Simulation summary

1. HfTaN2 [P-6m2, no. 187]: DFT-LDA volume 11 Å³ per atom
2. 6R-calcium digermanide [R-3m, no. 166]: DFT-LDA volume 22 Å³ per atom